DFT results

With PBEsol, we obtain for the Ge$_{\mathrm{Ru}}$ defect in Ru$_{2}$B$_{3}$ (P6$_{3}$/mmc) (1 of 16 replaced) a density of states within about 0.4 eV of the Fermi level of 0.265 states/eV per atom.
Calculations on Al substituting for Pt in Pt2In3 (P-3m1) (1 in 12) with r2SCAN yield a density of states within about 0.4 eV of the Fermi level of 0.233 states/eV per atom.
Calculations on V2Pd (P4/nmm) with vdW-DF2 yield a density of states within about 0.4 eV of the Fermi level of 0.951 states/eV per atom.
With SCAN, we obtain for Ti2NbAl9 (C2/m) a density of states within about 0.4 eV of the Fermi level of 0.342 states/eV per atom.
With mBEEF, we obtain for SrLa$_{3}$Li$_{2}$ (P4/mmm) a density of states within about 0.4 eV of the Fermi level of 1.459 states/eV per atom.
With PBEsol, we obtain for the N$_{\mathrm{S}}$ defect in a sheet of NiSeS (25% N doping) a density of states within about 0.4 eV of the Fermi level of 0.612 states/eV per atom.
Calculations on the P$_{\mathrm{Se}}$ defect (site 1 of 6) in NbMo$_{3}$Se$_{6}$Te$_{2}$ (P1) (1 of 12 replaced) with r²SCAN+D3(BJ)-ATM (remark: doubtful: the average over energy may be far from the value at the Fermi level itself, and can even change the other way) yield a density of states within about 0.4 eV of the Fermi level of 0.365 states/eV per atom.
Calculations on the N$_{\mathrm{C}}$ defect (site 3 of 3) in Ti$_{5}$RuAlC$_{3}$ (R3m) (1 of 12 replaced) with r2SCAN yield a density of states within about 0.4 eV of the Fermi level of 0.443 states/eV per atom.
With HSEsol, we obtain for the C$_{\mathrm{N}}$ defect (next to 6 Nb) in TiNb$_{2}$N$_{3}$ (P-6m2) (1 of 12 replaced) a density of states within about 0.4 eV of the Fermi level of 0.378 states/eV per atom.
Calculations on a neutral Al interstitial in In2AlTe4 (I-42m) (28-atom cell) with r2SCAN yield a density of states within about 0.4 eV of the Fermi level of 0.181 states/eV per atom.
With rVV10, we obtain for the Lu$_{\mathrm{Ta}}$ defect (site 1 of 2) in 6R-TaS$_{2}$ (1 of 8 replaced) a density of states within about 0.4 eV of the Fermi level of 0.474 states/eV per atom.
With optB86b-vdW, we obtain for Zr4SnSe5Te5 (P3m1) a density of states within about 0.4 eV of the Fermi level of 0.283 states/eV per atom.